Calculated properties

amorphous InGaZnO4, O atom (bonded to 1 Ga and 3 Zn; 3.25 Å from the defect) at interstitial H (charge -1; as a hydroxyl; nearest metals Zn at 2.5 Å, Ga at 2.7 Å, Zn at 2.7 Å, In at 2.8 Å and Zn at 2.8 Å) by HSE06 on r2SCAN geometries (remark: such values missed their lab check; a learned potential made the glass; metals trap two of the electrons, and in HSE06 such forms are almost never as stable as charge +1; includes a lasting rearrangement of the glass) → NQCC C_Q for ¹⁷O 3.54 MHz